We ran LDA on AlTaO<sub>4</sub> in Cmc2<sub>1</sub> (+3% uniaxial strain along [001]) and found that its effective mass of electrons is 2.22 m_0. When ordered W<sub>0.5</sub>Mo<sub>0.5</sub>Te<sub>2</sub> in P-6m2 is calculated with rev-vdW-DF2, the effective mass of electrons is 0.46 m_0.